When AgBaBr6 [C2/m] is calculated with r2SCAN meta-GGA, the mean density of states in a window of roughly ±0.2 eV centred on EF is 0.350 states/eV per atom.
We ran PBEsol+D3(BJ) on Cu2LiF6 [P321] and found that its mean density of states in a window of roughly ±0.2 eV centred on EF is 0.557 states/eV per atom and its max. atomic spin moment ms is 0.000 μB.
We ran r2SCAN+D4 on In2Cu2O2SSe [P4mm] and found that its mean density of states in a window of roughly ±0.2 eV centred on EF is 0.186 states/eV per atom.
When Pd4Pt2ZrHf [P4/mmm] (-0.8% (110) biaxial strain) is calculated with AM05 (remark: doubtful: the average over energy may be far from the value at the Fermi level itself, and can even change the other way), the mean density of states in a window of roughly ±0.2 eV centred on EF is 0.278 states/eV per atom.
When In2IrCa [Cmcm] is calculated with r2SCAN meta-GGA, the mean density of states in a window of roughly ±0.2 eV centred on EF is 0.452 states/eV per atom.
When Ti2Ni3 [Cmcm] is calculated with r2SCAN meta-GGA, the mean density of states in a window of roughly ±0.2 eV centred on EF is 0.660 states/eV per atom.
When CaAuGa6 [P4/mmm] (at 10 GPa) is calculated with vdW-DF, the mean density of states in a window of roughly ±0.2 eV centred on EF is 0.214 states/eV per atom.
We ran DFT (PBEsol) on AgCu5P [P4/mmm] (shear strain of +6.75% between the [110] and [001] directions) and found that its mean density of states in a window of roughly ±0.2 eV centred on EF is 0.343 states/eV per atom, its E(ε) − E(0) is 7.968 meV per atom and its shear stress component is 2.884 GPa.
We ran HSE06 hybrid DFT on SnLa3Mg2 [Cmmm] ([010] axis strained uniaxially by +2.4%) and found that its mean density of states in a window of roughly ±0.2 eV centred on EF is 0.682 states/eV per atom.
When Ag5HF4 [R-3m] is calculated with vdW-DF, the mean density of states in a window of roughly ±0.2 eV centred on EF is 0.064 states/eV per atom.
We ran r2SCAN meta-GGA on AgPt2Mg4 [R-3m] (-2.4% (0001) biaxial strain) and found that its mean density of states in a window of roughly ±0.2 eV centred on EF is 0.345 states/eV per atom and its average in-plane stress (tensile positive) is -3.791 GPa.
When Cr3Si-type triniobium aluminide ([001] axis strained by -1.5%, remaining dimensions unchanged) is calculated with r2SCAN+SOC, the mean density of states in a window of roughly ±0.2 eV centred on EF is 1.379 states/eV per atom, the E(ε) − E(0) is 2.044 meV per atom and the uniaxial normal stress (compression negative) is -3.390 GPa.
When Ni2TiSi3 [R3m] (at 4.5 GPa) is calculated with DFT-LDA, the mean density of states in a window of roughly ±0.2 eV centred on EF is 0.272 states/eV per atom.
We ran r2SCAN meta-GGA on Ti4N3O [Cmmm] and found that its mean density of states in a window of roughly ±0.2 eV centred on EF is 0.381 states/eV per atom.
We ran BEEF-vdW on NiCo2Nb3Si3 [P3m1] and found that its mean density of states in a window of roughly ±0.2 eV centred on EF is 0.463 states/eV per atom.
We ran WC on cubic perovskite BaNbO3 [Pm-3m] and found that its mean density of states in a window of roughly ±0.2 eV centred on EF is 0.251 states/eV per atom.